First-principles data

| formula | system | method | remark | result |
|---|---|---|---|---|
| pair of neutral Cl and Hg atoms in vacuum | lowest electronic state found, relative to the separate atoms | scalar-relativistic PBE0 | not checked against measurements | potential energy of interaction with the atoms 0.3 Å apart 7929.1 eV; potential energy of interaction with the atoms 0.35 Å apart 5343.8 eV; potential energy of interaction with the atoms 0.4 Å apart 3712.8 eV; potential energy of interaction with the atoms 0.45 Å apart 2635.8 eV; potential energy of interaction with the atoms 0.5 Å apart 1915.6 eV; potential energy of interaction with the atoms 0.6 Å apart 1081.4 eV |
| pair of neutral Sr and Sb atoms in vacuum | lowest electronic state found, relative to the separate atoms | scalar-relativistic LDA | not checked against measurements | potential energy of interaction with the atoms 1.3 Å apart 75.04 eV; potential energy of interaction with the atoms 1.4 Å apart 51.38 eV; potential energy of interaction with the atoms 1.5 Å apart 35.09 eV; potential energy of interaction with the atoms 1.6 Å apart 23.90 eV; potential energy of interaction with the atoms 1.8 Å apart 10.88 eV; potential energy of interaction with the atoms 2 Å apart 4.411 eV |
| pair of neutral H and Rb atoms in vacuum | lowest electronic state found, relative to the separate atoms | scalar-relativistic LDA | not checked against measurements | potential energy of interaction with the atoms 1.2 Å apart 5.014 eV; potential energy of interaction with the atoms 1.3 Å apart 3.110 eV; potential energy of interaction with the atoms 1.4 Å apart 1.688 eV; potential energy of interaction with the atoms 1.5 Å apart 0.616 eV; potential energy of interaction with the atoms 1.6 Å apart -0.192 eV; potential energy of interaction with the atoms 1.8 Å apart -1.232 eV |
| pair of neutral Os and Pb atoms in vacuum | lowest electronic state found, relative to the separate atoms | scalar-relativistic CCSD(T) | not checked against measurements; lacks spin-orbit coupling, which matters here; less sure, as one determinant describes the pair poorly | potential energy of interaction with the atoms 2.4 Å apart -2.488 eV |
| pair of neutral Hf and Ir atoms in vacuum | lowest electronic state found, relative to the separate atoms | scalar-relativistic ωB97M-V | not checked against measurements; lacks spin-orbit coupling, which matters here | potential energy of interaction with the atoms 1.8 Å apart -1.743 eV; potential energy of interaction with the atoms 2 Å apart -4.503 eV |
| an isolated pair of neutral B and Cu atoms | lowest electronic state found, relative to the separate atoms | scalar-relativistic r2SCAN | not checked against measurements | potential energy of interaction with the atoms 1.4 Å apart 0.140 eV; potential energy of interaction with the atoms 1.5 Å apart -1.248 eV; potential energy of interaction with the atoms 1.6 Å apart -2.092 eV |
| pair of neutral O and Pt atoms in vacuum | lowest electronic state found, relative to the separate atoms | scalar-relativistic Hartree-Fock | not checked against measurements; lacks spin-orbit coupling, which matters here | potential energy of interaction with the atoms 0.8 Å apart 160.5 eV; potential energy of interaction with the atoms 0.9 Å apart 93.94 eV; potential energy of interaction with the atoms 1 Å apart 55.36 eV; potential energy of interaction with the atoms 1.1 Å apart 31.92 eV; potential energy of interaction with the atoms 1.2 Å apart 17.53 eV; potential energy of interaction with the atoms 1.3 Å apart 8.915 eV |
| pair of neutral Al and Sb atoms in vacuum | lowest electronic state found, relative to the separate atoms | scalar-relativistic CCSD(T) | not checked against measurements | potential energy of interaction with the atoms 0.2 Å apart 11641.8 eV; potential energy of interaction with the atoms 0.25 Å apart 7179.8 eV; potential energy of interaction with the atoms 0.3 Å apart 4781.1 eV; potential energy of interaction with the atoms 0.35 Å apart 3331.6 eV; potential energy of interaction with the atoms 0.45 Å apart 1698.3 eV; potential energy of interaction with the atoms 0.5 Å apart 1255.8 eV |
| pair of neutral Mg and Se atoms in vacuum | lowest electronic state found, relative to the separate atoms | scalar-relativistic PBE0 | not checked against measurements | potential energy of interaction with the atoms 0.5 Å apart 830.2 eV; potential energy of interaction with the atoms 0.6 Å apart 485.1 eV; potential energy of interaction with the atoms 0.7 Å apart 282.5 eV; potential energy of interaction with the atoms 0.8 Å apart 168.3 eV; potential energy of interaction with the atoms 0.9 Å apart 104.7 eV; potential energy of interaction with the atoms 1 Å apart 67.94 eV |
| pair of neutral Al and Se atoms in vacuum | lowest electronic state found, relative to the separate atoms | scalar-relativistic PBE0 | not checked against measurements; the basis may hold a barely bound electron too tightly | potential energy of interaction with the atoms 0.6 Å apart 520.0 eV |
| isolated neutral S–S atom pair | lowest electronic state found, relative to the separate atoms | scalar-relativistic Hartree-Fock | not checked against measurements | potential energy of interaction with the atoms 0.45 Å apart 878.2 eV; potential energy of interaction with the atoms 0.5 Å apart 651.3 eV; potential energy of interaction with the atoms 0.6 Å apart 384.6 eV; potential energy of interaction with the atoms 0.7 Å apart 245.6 eV; potential energy of interaction with the atoms 0.8 Å apart 165.3 eV; potential energy of interaction with the atoms 0.9 Å apart 111.5 eV |
| pair of neutral Nb and Hg atoms in vacuum | lowest electronic state found, relative to the separate atoms | scalar-relativistic ωB97M-V | not checked against measurements | potential energy of interaction with the atoms 0.8 Å apart 716.5 eV; potential energy of interaction with the atoms 0.9 Å apart 434.6 eV; potential energy of interaction with the atoms 1 Å apart 270.5 eV; potential energy of interaction with the atoms 1.1 Å apart 172.6 eV; potential energy of interaction with the atoms 1.2 Å apart 112.4 eV; potential energy of interaction with the atoms 1.3 Å apart 74.45 eV |
| pair of neutral B and Ta atoms in vacuum | lowest electronic state found, relative to the separate atoms | scalar-relativistic ωB97M-V | not checked against measurements; lacks spin-orbit coupling, which matters here | potential energy of interaction with the atoms 1.3 Å apart 7.120 eV; potential energy of interaction with the atoms 1.4 Å apart 3.031 eV; potential energy of interaction with the atoms 1.5 Å apart 0.937 eV; potential energy of interaction with the atoms 1.6 Å apart -0.675 eV; potential energy of interaction with the atoms 1.8 Å apart -2.078 eV |
| an isolated pair of neutral Li and Al atoms | lowest electronic state found, relative to the separate atoms | scalar-relativistic Hartree-Fock | not checked against measurements | potential energy of interaction with the atoms 0.6 Å apart 89.80 eV; potential energy of interaction with the atoms 0.7 Å apart 54.83 eV; potential energy of interaction with the atoms 0.8 Å apart 34.99 eV; potential energy of interaction with the atoms 0.9 Å apart 23.44 eV; potential energy of interaction with the atoms 1 Å apart 16.45 eV; potential energy of interaction with the atoms 1.1 Å apart 11.99 eV |
| pair of neutral Si and In atoms in vacuum | lowest electronic state found, relative to the separate atoms | scalar-relativistic Hartree-Fock | not checked against measurements | potential energy of interaction with the atoms 1.2 Å apart 48.27 eV; potential energy of interaction with the atoms 1.3 Å apart 32.92 eV; potential energy of interaction with the atoms 1.4 Å apart 22.75 eV; potential energy of interaction with the atoms 1.5 Å apart 15.77 eV; potential energy of interaction with the atoms 1.6 Å apart 10.86 eV; potential energy of interaction with the atoms 1.8 Å apart 4.872 eV |
| pair of neutral Na and Tl atoms in vacuum | lowest electronic state found, relative to the separate atoms | scalar-relativistic ωB97M-V | not checked against measurements; lacks spin-orbit coupling, which matters here | potential energy of interaction with the atoms 0.9 Å apart 181.7 eV; potential energy of interaction with the atoms 1 Å apart 118.7 eV; potential energy of interaction with the atoms 1.1 Å apart 76.81 eV; potential energy of interaction with the atoms 1.2 Å apart 50.22 eV; potential energy of interaction with the atoms 1.3 Å apart 33.33 eV; potential energy of interaction with the atoms 1.4 Å apart 22.49 eV |
| pair of neutral He and Au atoms in vacuum | lowest electronic state found, relative to the separate atoms | scalar-relativistic MP2 | not checked against measurements | potential energy of interaction with the atoms 2.4 Å apart 0.169 eV; potential energy of interaction with the atoms 2.6 Å apart 0.087 eV; potential energy of interaction with the atoms 2.8 Å apart 0.041 eV |
| pair of neutral F and Br atoms in vacuum | lowest electronic state found, relative to the separate atoms | scalar-relativistic LDA | not checked against measurements | potential energy of interaction with the atoms 1 Å apart 38.71 eV; potential energy of interaction with the atoms 1.1 Å apart 20.04 eV; potential energy of interaction with the atoms 1.2 Å apart 9.188 eV; potential energy of interaction with the atoms 1.3 Å apart 2.903 eV; potential energy of interaction with the atoms 1.4 Å apart -0.683 eV; potential energy of interaction with the atoms 1.5 Å apart -2.652 eV |
| pair of neutral Cl and Ta atoms in vacuum | lowest electronic state found, relative to the separate atoms | scalar-relativistic PBE0 | not checked against measurements; lacks spin-orbit coupling, which matters here | potential energy of interaction with the atoms 1.6 Å apart 5.306 eV; potential energy of interaction with the atoms 1.8 Å apart -1.208 eV; potential energy of interaction with the atoms 2 Å apart -3.699 eV |
| an isolated pair of neutral Mn and Cs atoms | lowest electronic state found, relative to the separate atoms | scalar-relativistic LDA | not checked against measurements | potential energy of interaction with the atoms 2.2 Å apart 0.745 eV; potential energy of interaction with the atoms 2.4 Å apart 0.145 eV; potential energy of interaction with the atoms 2.6 Å apart -0.211 eV; potential energy of interaction with the atoms 2.8 Å apart -0.421 eV; potential energy of interaction with the atoms 3 Å apart -0.519 eV; potential energy of interaction with the atoms 3.25 Å apart -0.571 eV |
| pair of neutral He and Sr atoms in vacuum | lowest electronic state found, relative to the separate atoms | scalar-relativistic ωB97M-V | not checked against measurements | potential energy of interaction with the atoms 0.7 Å apart 78.61 eV; potential energy of interaction with the atoms 0.8 Å apart 52.01 eV; potential energy of interaction with the atoms 0.9 Å apart 35.80 eV; potential energy of interaction with the atoms 1 Å apart 25.21 eV; potential energy of interaction with the atoms 1.1 Å apart 17.89 eV; potential energy of interaction with the atoms 1.2 Å apart 12.69 eV |
| pair of neutral Cr and Tc atoms in vacuum | lowest electronic state found, relative to the separate atoms | scalar-relativistic LDA | not checked against measurements | potential energy of interaction with the atoms 0.25 Å apart 10513.9 eV; potential energy of interaction with the atoms 0.3 Å apart 6906.6 eV; potential energy of interaction with the atoms 0.35 Å apart 4606.0 eV; potential energy of interaction with the atoms 0.4 Å apart 3207.2 eV; potential energy of interaction with the atoms 0.45 Å apart 2299.4 eV; potential energy of interaction with the atoms 0.5 Å apart 1682.8 eV |
| pair of neutral S and Fe atoms in vacuum | lowest electronic state found, relative to the separate atoms | scalar-relativistic CCSD(T) | not checked against measurements | potential energy of interaction with the atoms 1.1 Å apart 35.86 eV; potential energy of interaction with the atoms 1.2 Å apart 22.14 eV; potential energy of interaction with the atoms 1.3 Å apart 13.16 eV; potential energy of interaction with the atoms 1.4 Å apart 7.120 eV; potential energy of interaction with the atoms 1.5 Å apart 3.105 eV; potential energy of interaction with the atoms 1.6 Å apart 0.136 eV |
| an isolated pair of neutral Cu and Y atoms | lowest electronic state found, relative to the separate atoms | scalar-relativistic MP2 | not checked against measurements | potential energy of interaction with the atoms 0.35 Å apart 4937.4 eV; potential energy of interaction with the atoms 0.4 Å apart 3447.3 eV; potential energy of interaction with the atoms 0.45 Å apart 2461.3 eV; potential energy of interaction with the atoms 0.5 Å apart 1796.0 eV; potential energy of interaction with the atoms 0.6 Å apart 1016.0 eV; potential energy of interaction with the atoms 0.7 Å apart 553.0 eV |
| an isolated pair of neutral Be and Y atoms | lowest electronic state found, relative to the separate atoms | scalar-relativistic r2SCAN | not checked against measurements | potential energy of interaction with the atoms 0.35 Å apart 979.0 eV; potential energy of interaction with the atoms 0.4 Å apart 700.6 eV; potential energy of interaction with the atoms 0.45 Å apart 510.5 eV; potential energy of interaction with the atoms 0.5 Å apart 379.9 eV; potential energy of interaction with the atoms 0.6 Å apart 224.1 eV; potential energy of interaction with the atoms 0.7 Å apart 141.4 eV |
| pair of neutral F and Ge atoms in vacuum | lowest electronic state found, relative to the separate atoms | scalar-relativistic PBE0 | not checked against measurements | potential energy of interaction with the atoms 0.45 Å apart 783.3 eV; potential energy of interaction with the atoms 0.5 Å apart 572.1 eV; potential energy of interaction with the atoms 0.6 Å apart 324.6 eV; potential energy of interaction with the atoms 0.7 Å apart 195.2 eV; potential energy of interaction with the atoms 0.8 Å apart 117.4 eV; potential energy of interaction with the atoms 0.9 Å apart 67.09 eV |
| pair of neutral Be and Hf atoms in vacuum | lowest electronic state found, relative to the separate atoms | scalar-relativistic r2SCAN | not checked against measurements | potential energy of interaction with the atoms 0.15 Å apart 8588.5 eV; potential energy of interaction with the atoms 0.2 Å apart 4739.4 eV; potential energy of interaction with the atoms 0.25 Å apart 2867.3 eV; potential energy of interaction with the atoms 0.3 Å apart 1864.4 eV; potential energy of interaction with the atoms 0.35 Å apart 1269.4 eV; potential energy of interaction with the atoms 0.4 Å apart 887.4 eV |
| pair of neutral Li and Ga atoms in vacuum | lowest electronic state found, relative to the separate atoms | scalar-relativistic ωB97M-V | not checked against measurements | potential energy of interaction with the atoms 0.07 Å apart 11314.6 eV; potential energy of interaction with the atoms 0.1 Å apart 6625.8 eV; potential energy of interaction with the atoms 0.125 Å apart 4621.6 eV; potential energy of interaction with the atoms 0.15 Å apart 3366.6 eV; potential energy of interaction with the atoms 0.2 Å apart 1924.6 eV; potential energy of interaction with the atoms 0.25 Å apart 1181.3 eV |
| pair of neutral C and Ru atoms in vacuum | lowest electronic state found, relative to the separate atoms | scalar-relativistic r2SCAN | not checked against measurements | potential energy of interaction with the atoms 0.45 Å apart 737.0 eV; potential energy of interaction with the atoms 0.5 Å apart 545.8 eV; potential energy of interaction with the atoms 0.6 Å apart 310.5 eV; potential energy of interaction with the atoms 0.7 Å apart 176.2 eV; potential energy of interaction with the atoms 0.8 Å apart 96.52 eV; potential energy of interaction with the atoms 0.9 Å apart 50.91 eV |
| pair of neutral In and Hf atoms in vacuum | lowest electronic state found, relative to the separate atoms | scalar-relativistic r2SCAN | not checked against measurements; lacks spin-orbit coupling, which matters here | potential energy of interaction with the atoms 1.8 Å apart 9.806 eV; potential energy of interaction with the atoms 2 Å apart 3.732 eV; potential energy of interaction with the atoms 2.2 Å apart 0.789 eV; potential energy of interaction with the atoms 2.4 Å apart -0.633 eV; potential energy of interaction with the atoms 2.6 Å apart -1.309 eV |
| pair of neutral P and Sr atoms in vacuum | lowest electronic state found, relative to the separate atoms | scalar-relativistic MP2 | not checked against measurements | potential energy of interaction with the atoms 1.1 Å apart 81.10 eV; potential energy of interaction with the atoms 1.2 Å apart 53.59 eV; potential energy of interaction with the atoms 1.3 Å apart 35.54 eV; potential energy of interaction with the atoms 1.4 Å apart 23.80 eV; potential energy of interaction with the atoms 1.5 Å apart 16.15 eV; potential energy of interaction with the atoms 1.6 Å apart 11.09 eV |
| an isolated pair of neutral Mg and Pt atoms | lowest electronic state found, relative to the separate atoms | scalar-relativistic CCSD(T) | not checked against measurements; lacks spin-orbit coupling, which matters here | potential energy of interaction with the atoms 0.9 Å apart 175.2 eV; potential energy of interaction with the atoms 1 Å apart 111.6 eV; potential energy of interaction with the atoms 1.1 Å apart 71.19 eV; potential energy of interaction with the atoms 1.2 Å apart 45.18 eV; potential energy of interaction with the atoms 1.3 Å apart 28.53 eV; potential energy of interaction with the atoms 1.5 Å apart 10.54 eV |